DFT results

[HSE12s] Cd3Zn2S2Te3 (R3m), (11-20) facet, 8.5 Å thick film: ionisation energy = 6.0 eV
[r2SCAN+D3(BJ)] HBiSe2O6 (Cmc2_1), freestanding sheet, number of layers: 1 (remark: doubtful): ionisation energy = 6.8 eV
[r2SCAN] Pb4S3Se (Pmmn), (100) facet, 8.4 Å thick film: ionisation energy = 4.7 eV
[r2SCAN] Lu2TlF7 (Cmmm), (100) facet, 13.7 Å thick film: ionisation energy = 8.1 eV